r2SCAN+SOC gives LaPdAgGa<sub>2</sub> [I-4m2] a ΔE<sub>f</sub> of -0.63 eV/atom.
GGA-PBEsol gives Li<sub>2</sub>RbPSe<sub>4</sub> [I-42m] a ΔE<sub>f</sub> of -0.81 eV/atom.